| Compound | Space group | Theory | Result | expt. |
|---|---|---|---|---|
| Ag5SbS4 | Cmc21 | r²SCAN | density ρ 6.17 g cm⁻³; energy above the convex hull of competing phases 8 meV/atom; cohesive energy (E_coh) 3.05 eV/atom | density = 6.25 g/cm³ (stephanite, specific gravity of mineral) |
| barium phosphide | I-42d | r2SCAN+rVV10 | density ρ 4.50 g cm⁻³; energy above the convex hull of competing phases -26 meV/atom; cohesive energy (E_coh) 4.01 eV/atom | - |
| ZnAl2S4 | Fd-3m | r²SCAN | density ρ 3.27 g cm⁻³; energy above the convex hull of competing phases -27 meV/atom; cohesive energy (E_coh) 4.13 eV/atom | density = 3.306 g/cm³ (spinel, calculated from lattice parameter) |
| V6Si5 | Ibam | PBEsol | density ρ 5.30 g cm⁻³; energy above the convex hull of competing phases 17 meV/atom; DOS at the Fermi level 0.76 per eV per atom | V6Si5 (Ti6Ge5 type, Immm): density = 5.09 g/cm³ |
| AlCr4 | I4/m | r²SCAN | density ρ 5.92 g cm⁻³; energy above the convex hull of competing phases -21 meV/atom; cohesive energy (E_coh) 3.61 eV/atom | - |
| In2Ag3 | P-3m1 | r²SCAN | density ρ 8.71 g cm⁻³; energy above the convex hull of competing phases 24 meV/atom; cohesive energy (E_coh) 2.72 eV/atom; DOS at the Fermi level 0.25 per eV per atom | - |
| TaTiGaO6 | P4_2nm | r²SCAN | density ρ 6.81 g cm⁻³; energy above the convex hull of competing phases 24 meV/atom; cohesive energy (E_coh) 6.49 eV/atom | - |
| InLa15Si24O72 | P1 | r²SCAN | density ρ 4.16 g cm⁻³; energy above the convex hull of competing phases 46 meV/atom; cohesive energy (E_coh) 6.67 eV/atom | - |